First-principles data

Crystal; Symmetry; Method; Result
potassium tetraselenotungstate; Pnma, No. 62; DFT (r2SCAN); E_g (r2SCAN, no SOC) 1.39 eV
RhBaSb₂; Cmcm, No. 63; r²SCAN+rVV10; "small-sphere absorption in water over the 400–700 nm range 21 μm²/μm³; small-sphere absorption in water over the 700–1350 nm range 9.3 μm²/μm³"
PdRh₃Sr₂Ge₄; P4̄m2, No. 115; DFT (r2SCAN); "reflectivity (450 nm) 44 %; reflectivity (550 nm) 52 %; reflectivity (633 nm) 63 %; reflectivity (650 nm) 66 %"
GaZn₄Ag₂; C2/m, No. 12; DFT (r2SCAN); enthalpy of formation 0.03 eV per atom
ZrTiPd; I4mm; DFT (r2SCAN); "elastic shear modulus 43.3 GPa; Young's modulus E 117 GPa; Poisson ratio (ν) 0.36; density ρ 7.55 g/cm³; bulk modulus −V(∂P/∂V) 137 GPa; universal anisotropy index A^U 2.5"
NiCoLa; P6̄m2, No. 187; DFT (r2SCAN); "imaginary dielectric function ε_2 (interband only) at 3 eV 14; imaginary dielectric function ε_2 (interband only) at 5 eV 5.4"
NaScV2O7; C2; DFT (r2SCAN); "E above hull 0.0 meV per atom; energy of cohesion 5.98 eV per atom; density ρ 3.14 g/cm³"
K₂FrSb; Fm3̄m, No. 225; r²SCAN+rVV10; "first-neighbor distance r(Fr–K) 3.74 angstrom; first-neighbor distance r(K–Sb) 3.74 angstrom"